Formula & Case & Functional & Remark & Result \\
\hline
clean m-HfO2(001) & N atom (bonded to H and 2 C, and to Hf of the surface) of intact adsorbed HNMe2, adsorbate coverage of 0.95 per nm² & r2SCAN ΔSCF on r2SCAN+rVV10 geometries & its lab check passed, but had no case like this; the surface is metastable, as it has a lower form & BE(N 1s) relative to E_vac of the surface prior to adsorption (single-line experimental calibration) 405.86 eV \\
α-cristobalite SiO2(101) surface with 4.9 single silanol groups per nm² & C atom (in C2H5OSb; bonded to 3 H and C) of the adsorbed product of the step O-Sb(OEt)2* + H → O-Sb(OEt)* + EtOH (earlier: Sb(OEt)3 binds at O-H and loses OEt as EtOH), adsorbate coverage of 0.61 per nm² & r2SCAN+rVV10 & the product may have lower forms & C–H bond length 1.09 Å; C–C bond length 1.51 Å; vertical distance above the highest heavy atom of the adsorbate-free surface 1.3 Å \\
Ru2 adsorbed on the fluorinated α-Al2O3(0001) surface with 15.3 bridging F atoms per nm² & unreacted with the surface & HSE06+D3(BJ)//r2SCAN+rVV10 & the same calculation in r2SCAN+rVV10 missed its lab check & energy of the non-flat (heaped or upright) geometry referenced to the flat-lying geometry 0.00 eV \\
gaseous Ta(iPr)F4 & name: tetrafluoro(isopropyl)tantalum & binary-encounter-Bethe (BEB) theory on G0W0 levels//ωB97X-D3(BJ) & not checked against measurements & maximum total ionisation cross section by electron impact 16.8 Å²; peak position of the electron-impact ionization cross section 94 eV \\
CH3CH(CH3)OH* dissociation to CH3C(CH3)OH* + H* on PF3/Rh(111) with 3.0 PF3 species/nm² & lateral cell area: 1.01 nm² & RPBE//rev-vdW-DF2 & - & Ea from the adsorbed reactant 1.20 eV; transition-state destabilisation relative to the clean surface, both energies referenced to the gas (positive = less stable) 0.13 eV \\